Simulation summary

[ωB97X-D3(BJ)] gaseous ZrCl4(C2H4)⁻, doublet, anion of: tetrachloro(ethylene)zirconium: Hirshfeld spin population on the ethylene ligand = 0.57